Within PBEsol, MgAl2O4 spinel (Fd-3m) (-0.8% uniaxial strain along [110]) is found to have a computed VBM–CBM gap of 5.22 eV.

Within r2SCAN, L12 Ru3Nb (uniaxial strain ∥ [001]: +1%) is found to have a crystal density of 11.30 g/cm^3, a mean nearest-neighbour (NN) spacing of 2.728 angstrom, a minimum first-shell coordination distance d_min of Ru of 2.728 angstrom, a maximum distance from Ru to its first-shell neighbors of 2.746 angstrom and an average strain perpendicular to the loading direction of -0.358 %.